Q: What does MS-PBEl give for YB (No. 11)?
A: The volume per atom is 18.5 Å^3/atom.

Q: What does PET-OMAD-S+D3(BJ) (machine-learned potential) give for BAl4As4Sb (No. 119)?
A: The volume per atom is 21.4 Å^3/atom.

Q: What does DFT (PBEsol) give for In4AuPtSc6 (No. 139)?
A: The volume per atom is 20.5 Å^3/atom.

Q: What does DFT (PBEsol) give for Pt2Cu3Ag (No. 156)?
A: The volume per atom is 13.6 Å^3/atom.

Q: What does DFT (PBEsol) give for NaGaGeO4 (I-4)?
A: The volume per atom is 14.4 Å^3/atom.

Q: What does PET-OMat-S+D3(BJ) (machine-learned potential) give for ordered Sb2Te2.75S0.25 (No. 6)?
A: The volume per atom is 31.2 Å^3/atom.

Q: What does HSE06 hybrid DFT give for LuSeO3F (No. 11)?
A: The volume per atom is 16.2 Å^3/atom.

Q: What does SevenNet-l3i5 (machine-learned potential) give for InMnAgS3 (No. 1)?
A: The volume per atom is 23.9 Å^3/atom.

Task: estimate the DFT (PBEsol) result for InCoMn2 (No. 216) (remark: not the ground state).
Answer: volume per atom 13.9 Å^3/atom

Task: estimate the DFT (PBEsol) result for Mg2GaGe (No. 160).
Answer: volume per atom 21.0 Å^3/atom

Task: estimate the r²SCAN+D3(BJ) result for hexagonal Sb2Te (No. 164).
Answer: volume per atom 31.7 Å^3/atom

Q: What does MACE-MPA-0 (machine-learned potential) give for Ba2Zn2GeSn (P-6m2)?
A: The volume per atom is 30.3 Å^3/atom.